Q: What does r2SCAN give for LiTa3O8 (P21/c)?
A: The conduction-band polaron mass is 8.2 m₀.